Simulation summary

LiNSr₂Te (No. 123) was studied in HSE, where its net magnetic moment equals 0.00 μB/atom. ordered Ga₀.₅Al₀.₅F₃ (No. 148) was studied in r2SCAN+rVV10, where its net magnetic moment equals 0.00 μB/atom. Within the Bethe-Salpeter equation (on r2SCAN's bands), Ca₂KO₄Sc (No. 65) (gap: G0W0) is found to have a binding energy of the lowest singlet exciton by the Bethe-Salpeter equation of 0.640 eV and a height of the lowest singlet exciton above the lowest triplet of 97.8 meV. When B2Mg (P6/mmm) is measured, the bulk modulus is 147.2 GPa. Within r2SCAN, Reuss's bound at 300 K, AlB2-type B₂Mg (No. 191) is found to have a Reuss bulk modulus at 300 K by r2SCAN of 141.8 GPa.